{"formula": "fluorinated rutile SnO₂(110) (9.3 F/nm²)", "case": "ligand transfer F* + HCl → Cl* + HF, which hands Cl to a top Sn atom (originally bonded to 5 O and 1 F), 1.29 nm² cell", "xc": "r²SCAN+rVV10", "remark": "not checked against measurements; sensitive to the slab's thickness", "energy of adsorption before the reaction step (negative if bound) [eV]": -0.34, "overall reaction energy, separated reactants to separated products [eV]": -0.22, "energy of the adsorbed product state with respect to the separated reactants [eV]": -0.64, "energy to desorb the gaseous product [eV]": 0.41}
{"formula": "amorphous In-Zn-O with In:Zn = 1:2", "case": "Zn atom (bonded to 4 O; 3.83 Å from the defect) at an O vacancy (charge +2; the missing O was bonded to 3 In and 1 Zn; nearest metals In at 2.2 Å, Zn at 2.2 Å, In at 2.5 Å, In at 2.5 Å and Zn at 3.2 Å)", "xc": "r²SCAN", "remark": "not checked against measurements; a learned potential made the glass; includes a lasting rearrangement of the glass; without the cell's charged background, about 0.2 eV higher per unit of positive charge; with the core hole its sign may differ", "initial-state ΔBE(Zn 1s) vs. the Zn mean in the defect-free film [eV]": -0.02, "Zn 1s binding energy shift in the initial-state approximation, relative to the same atom without the defect [eV]": 0.00}
{"formula": "Sc-substituted TaSi₂(10-12) (Si-terminated, one Si → Sc, site depth 1.9 Å)", "xc": "rev-vdW-DF2", "remark": "this method missed its lab check on pure metals", "substitution energy E_sub (Sc on the Si site, elemental solid reference states) [eV]": 1.58, "energy of segregation from the corresponding site 4.2 Å deep to this site (negative if favorable) [eV]": 0.33}
{"formula": "(0001) face of bare cobalt", "case": "ordered monolayer of the sulfonic acid C6H6O3S (R-SO3H → RSO3* + ½ H2, R = phenyl)", "xc": "rev-vdW-DF2", "remark": "this kind of calculation missed its lab check", "surface coverage that minimizes the energy per molecule (out of 3.17, 3.81 and 4.76) [molecules/nm²]": 4.76}
{"formula": "amorphous In-Ga-O with In:Ga = 1:5", "case": "O atom (bonded to 2 In and 1 Ga; to 1 In and 2 Ga without the defect; 3.42 Å from the defect) at an O vacancy (charge 0; the missing O was bonded to 3 Ga; nearest metals Ga at 1.5 Å, Ga at 1.5 Å, Ga at 3.4 Å, Ga at 3.7 Å and Ga at 3.7 Å)", "xc": "LAK on r²SCAN geometries", "remark": "such values missed their lab check; a learned potential made the glass; includes a lasting rearrangement of the glass; the sign means little, as η is near 1", "¹⁷O quadrupolar coupling constant C_Q [MHz]": -3.58}
{"formula": "Si-N bond cleavage in SiF₃-N(SiH₃)₂ (silicon nitride cluster model) by the O end of NH₂OH in aqueous solution", "case": "3 further explicit waters, etchant at 1 mol/L, associative path", "xc": "PBE0-D3(BJ)/SMD//B3LYP-D4", "remark": "this method missed its lab check; ωB97M-V's Si-N barriers are far below those from measured etch rates", "activation free energy at 25 °C (largest rise from the reactants or any earlier minimum, on or off the pathway) [kJ mol⁻¹]": 62.0}
{"formula": "HfO₂/Si(001) interface with a nearby oxygen vacancy", "case": "6.5 Å into the amorphous HfO2 from interface 1, the upper (001) face of Si against HfO2, total charge 0, reaction: the O vacancy + H2 → 2 H on its cations", "xc": "HISS", "remark": "one path at one site in one model; the H2 is bound to the site; not checked against measurements", "formation energy of the final state from the neutral site and gas-phase H₂ [eV]": -1.43}
{"formula": "gas-phase oxidative addition CoCp(CO) + HBr → CoHCpBr(CO)", "xc": "collision-limit rate theory on PBE0-D3(BJ)//ωB97X-D3(BJ)", "remark": "the same calculation in ωB97M-V missed its lab check on rates; no saddle was found, and the real rate may be far lower; a species has a lower, rearranged form; needs a change of spin, so may be far slower; another path, which needs no crossing of spins, may set the rate; may be far slower at low pressure", "decadic logarithm of an upper limit on the high-pressure rate constant k_∞ (cm³ molecule⁻¹ s⁻¹) on the singlet potential energy surface at 100 °C": -9.5, "decadic logarithm of an upper limit on the high-pressure rate constant k_∞ (cm³ molecule⁻¹ s⁻¹) on the singlet potential energy surface at 200 °C": -9.5, "decadic logarithm of an upper limit on the high-pressure rate constant k_∞ (cm³ molecule⁻¹ s⁻¹) on the singlet potential energy surface at 300 °C": -9.5, "decadic logarithm of an upper limit on the high-pressure rate constant k_∞ (cm³ molecule⁻¹ s⁻¹) on the singlet potential energy surface at 400 °C": -9.6}
{"formula": "amorphous In-Ga-Zn oxide (In:Ga:Zn = 3:2:1)", "case": "O atom (bonded to 1 In, 1 Ga and 1 Zn; 2.93 Å from the defect) at an O vacancy holding one H (charge +1; as H on metal; the missing O was bonded to 1 In, 1 Ga and 2 Zn; nearest metals In at 2.0 Å, Zn at 2.1 Å, Zn at 2.3 Å, Ga at 2.5 Å and In at 3.6 Å)", "xc": "LAK on r²SCAN geometries", "remark": "such values missed their lab check; a learned potential made the glass; includes a lasting rearrangement of the glass", "¹⁷O quadrupolar coupling constant C_Q [MHz]": 4.14}
{"formula": "RhAl", "sg": "Pm-3m", "case": "Ca on Al's site", "xc": "r²SCAN", "remark": "not checked against measurements", "defect formation energy of dissolved Ca, chemical potentials fixed by bulk Ca and bulk Al [eV]": 2.16}
{"formula": "amorphous-phase GeSe", "case": "one He atom, at one cell's bottleneck, in a ring of 11 Ge and 5 Se atoms, centred 2.15 Å from the nearest atom of the undisturbed glass, closest contact He to Se 2.54 Å", "xc": "r²SCAN+rVV10", "remark": "not checked against measurements; a learned potential made the glass", "permeation activation energy E_P (maximum along the most favorable pathway through the glass, measured from the free gas) [eV]": 0.64, "diffusion energy barrier ΔE_diff (top of the easiest pathway through the glass, with the lowest-energy site as zero) [eV]": 0.58, "zero-point energy correction to the permeation barrier [eV]": 0.05}
{"formula": "the reaction CH3I* → CH3* + I* on Al/Cu-terminated θ-CuAl2(101)", "xc": "rev-vdW-DF2", "C–I distance in the transition state, breaking bond [Å]": 2.71, "ν‡ (magnitude of the imaginary frequency, fixed slab) [cm-1]": 320, "transition-state net Bader charge of the adsorbate [e]": -0.39, "ZPE difference between transition state and initial state [eV]": -0.06}
{"formula": "a-InGaZnO (In:Ga:Zn = 2:1:3)", "case": "O atom (bonded to 2 In and 1 Ga; 3.82 Å from the defect) at interstitial H (charge +1; as a hydroxyl; nearest metals Zn at 2.4 Å, In at 2.7 Å, In at 2.7 Å, Zn at 2.9 Å and Zn at 3.0 Å)", "xc": "r²SCAN", "remark": "not checked against measurements; a learned potential made the glass; without the cell's charged background, about 0.2 eV higher per unit of positive charge; with the core hole its sign may differ", "initial-state ΔBE(O 1s) vs. the O mean in the defect-free film [eV]": -0.04, "O 1s binding energy shift in the initial-state approximation, relative to the same atom without the defect [eV]": 0.36}
{"formula": "a free-standing (111) film of 8 cation layers cut from polar orthorhombic (Pca21) Hf0.5Zr0.5O2", "case": "polar axis c, Hf and Zr in alternate planes, with 4 × (O replaced by 2 F) on each face per 45 Å² cell", "xc": "r²SCAN on r²SCAN+rVV10 geometries", "remark": "not checked against measurements", "vacuum level of the positively polarized surface relative to the negatively polarized surface [eV]": -1.93}
{"formula": "a-InGaZnO (In:Ga:Zn = 1:1:4)", "case": "Zn atom (neighbours O at 1.89, 2.01 and 2.46 Å; nearest metal Zn at 2.87 Å; 1.51 Å from the defect) with the most spin in its sphere at an O vacancy with one H 2.2 Å away (charge 0; as H on metal; the missing O was bonded to 4 Zn; the metals nearest to the vacant site are Zn at 1.5 Å, Zn at 2.3 Å, Zn at 2.9 Å, Zn at 3.1 Å and Zn at 3.2 Å)", "xc": "LAK on r²SCAN geometries", "remark": "a learned potential made the glass; it may ionize in a larger cell; this form is never the stable one in HSE06", "s-projected atomic spin population (PAW sphere) [electrons]": 0.130, "p spin population ρ_p inside the atom's PAW sphere [electrons]": 0.065, "l = 2 spin population in the atom's PAW augmentation sphere [electrons]": -0.005}
{"formula": "monolayer of MoS2, then modified (added Cl: 2.9 per nm²)", "case": "recoil ejection of Cl from the surface, kick along the outward normal to the Cl atom, which has 1 Cl-Mo bond to the surface and is outermost, 1.40 nm² cell at 0 K", "xc": "r²SCAN molecular dynamics", "remark": "not checked against measurements; from the kinematics of one elastic head-on hit from behind, so not a sputtering threshold", "minimum He projectile energy E_min for the threshold recoil [eV]": 9.10, "minimum Ne projectile energy E_min for the threshold recoil [eV]": 3.59, "minimum Ar projectile energy E_min for the threshold recoil [eV]": 3.33, "minimum Kr projectile energy E_min for the threshold recoil [eV]": 3.97, "minimum Xe projectile energy E_min for the threshold recoil [eV]": 4.95, "critical electron-beam energy for recoil ejection [keV]": 51.0}